crystal	space group	system	theory	remark	result	experiment
Rb2PoI6	Fm-3m, no. 225	-	r²SCAN+rVV10	-	net moment 0.00 μB/atom	-
substitutional carbon complex occupying B(0,0), B(1,-1), B(1,1), N(0,-1), N(0,0) and N(1,1) in hexagonal boron nitride strained by (+1, 0)%	-	-	ΔSCF with r²SCAN	-	triplet above the ground state 1.39 eV	-
TbBS3	Pna21	(100) surface	r²SCAN	-	surface energy 0.45 J/m2	-
NH-bridged dimer HO–Si(NH)–NH–Si–OCH3 subjected to −1% strain	-	-	VASP (PBE, half hole)	-	O 1s shift 0.06 eV; Si 2p shift of the right atom 1.67 eV	-
wurtzite ZnS	-	-	r²SCAN	-	density 4.13 g/cm³; energy above competing phases -597 meV/atom; cohesive energy 3.19 eV/atom	density 4.09 g/cm³ (wurtzite 2H, X-ray density); ZnS (zincblende, F-43m): cohesive energy 3.11 eV per atom
Ga-doped 4H-SiC (10^17 cm⁻³) grown at 1200 °C with an anion share of 1	-	-	VASP (PBEsol with hybrid band edges)	-	log10 of the holes per cm³ 14.43; acceptor level 0.454 eV; supersaturation -0.0796 eV	-
KLa2Pa2As5	R-3m	-	GGA-PBE	-	energy of formation -1.15 eV/atom	-
Pd overlayer separated from the (110) face of GaP by 3 silicon planes	-	-	GGA-PBEsol	-	log10 of the density of mid-gap states 13.83 per eV and cm²; work of separation 2.78 J/m²	-
RhIr4CuIn2B2	P4/mbm, no. 127	-	r²SCAN	-	mean surface energy of the equilibrium shape 1.69 J/m²; share of the equilibrium shape on its main form of face 37 %; flatness of the equilibrium shape 1; elongation of the equilibrium shape 1.09; sphericity of the equilibrium shape 0.96; formation energy of a 5 nm particle -0.034 eV per atom	-
Pd2Pt2Te	Cmcm	-	r²SCAN	the magnetic order is undecided	net moment 0.04 μB/atom	-
ScHfCo2	Fm-3m, no. 225	-	r²SCAN	-	net moment 0.28 μB/atom	-
PrYCo2I	P-6m2, no. 187	-	GGA-PBEsol	-	mean surface energy of the equilibrium shape 0.77 J/m²; share of the equilibrium shape on its main form of face 55 %; flatness of the equilibrium shape 2.67; elongation of the equilibrium shape 1; sphericity of the equilibrium shape 0.79; formation energy of a 5 nm particle -0.429 eV per atom	-
30 nm of silicon doped with arsenic to 1×10²¹ cm⁻³ over a background boron concentration of 1×10¹⁸ cm⁻³ following a 0.04 s anneal at 1250 °C with 0.8 times the interstitial density	-	-	r²SCAN solubility by mass action in a pair-diffusion simulation	-	active dopant at the surface 18.7 10¹⁹ cm⁻³	-
BiInF8	P6_222, no. 180	-	HSE	-	computed band gap 3.77 eV	-
Rh4Ir2P	P4/mmm, no. 123	-	r²SCAN	the magnetic order is undecided	largest atomic moment 0.34 μB; magnetisation 0.12 T; size of the spin polarisation at Fermi level 17 %; lead of parallel spins over the best other order 3 meV per magnetic atom	-
NdCdPO	R-3m, no. 166	-	HSE	4f levels left out	computed least direct gap 2.01 eV	-